Computed values

HSE06 predicts that Al on Zr's site near the interface of amorphous ZrO2 on amorphous Al2O3 (4.7 Å into the amorphous ZrO2 from interface 1, at a site bonded to 6 O) (remark: one site in one model; shallow levels aren't counted) has a stable charge with the Fermi level at the VBM of amorphous ZrO2 of 1 e and a stable charge with the Fermi level at the CBM of amorphous ZrO2 of -1 e.

HSE06//r²SCAN+rVV10 gives the reaction H(surface) + HBr(g) → Br(surface) + H2(g) on H-covered 4H-SiC(0001) face (H:Si = 1:1 in the top layer) after 3.1 H per nm² are replaced by Br (surface unit cell of 0.98 nm²) (remark: r2SCAN+rVV10 missed its lab check on metals; on the hexagonally stacked one of this polytype's two terraces) a mean reaction energy (from zero up to this coverage) of -0.68 eV and a mean reaction energy (from 1.0 per nm² up to this coverage) of -0.67 eV.

LAK on r²SCAN geometries predicts that a Zn atom (bonded to 5 O; 3.40 Å from the defect) at interstitial H (charge -1; as H on metal; nearest metals Ga at 1.8 Å, In at 2.1 Å, Ga at 2.5 Å, Zn at 2.6 Å and Ga at 2.6 Å) in amorphous 1:3:2 indium-gallium-zinc oxide (remark: such values missed their lab check; a learned potential made the glass; usually not the lowest form at this charge) has a quadrupole coupling C_Q of ⁶⁷Zn of 24.6 MHz.

r²SCAN ΔSCF on HSE06 geometries gives an O atom (bonded to 1 H at 0.98 Å, 2 Zn at 2.04 to 2.06 Å and 1 In at 2.22 Å; bonded to the added H; 5.1 Å into the amorphous InGaZnO4 from the other interface) at an O vacancy with added 2 H (charge +4; 6.0 Å into the amorphous InGaZnO4 from the interface) in a stack of amorphous SiO2 on amorphous InGaZnO4 (remark: atoms' shifts narrowly missed their lab check; one small model of the interface; includes a wider rearrangement of the stack; an unsure alignment; the passivant doesn't stay bonded at the defect) a core-level O 1s binding-energy shift (relative to the mean line inside the amorphous InGaZnO4 without the defect) of 1.75 eV.

DD-r²SCAN gives the aluminum-nitrogen pair (Al_Si–N_O) in sinoite (disilicon dinitride oxide) (lowest-energy configuration for each charge state) (remark: the supercell may bias an open shell's anisotropy; not checked against measurements) a lowest principal value of the elastic dipole (positive if it expands the crystal) (charge 0) of 8.0 eV, a middle principal value of the elastic dipole (positive if it expands the crystal) (charge 0) of 9.6 eV and a highest principal value of the elastic dipole (positive if it expands the crystal) (charge 0) of 10.7 eV.

optB86b-vdW on r²SCAN geometries gives K migration by the vacancy mechanism in Ta2AlC in P63/mmc (on Al's site, paired with a vacancy of Al) (remark: not checked against measurements) a solute-vacancy binding energy (positive if they attract) of 0.43 eV.

BEEF-vdW on rev-vdW-DF2 geometries predicts that an ordered monolayer of the thiol C7H8S (R-SH → RS* + H*, R = benzyl, H* on a surface anion) on clean AlN(10-10) (molecules packed at 2.59 per nm², 2 to a cell) (remark: not checked against measurements) has a reaction energy per molecule (from the uncoated surface and the gas, negative if favourable) of -3.07 eV.

r2SCAN gives P42/nmc tetragonal ZrO2, Pr on 12.5% of cation sites, compensating O vacancies on 3.12% of O sites (fully relaxed, single Zr28Pr4O62 SQS) (remark: the same calculation in r2SCAN+rVV10 missed its lab check) a mean static permittivity (at fixed strain) of 41.2, a lowest principal static permittivity (at fixed strain) of 25.4, a middle principal static permittivity (at fixed strain) of 41.3 and a highest principal static permittivity (at fixed strain) of 57.0.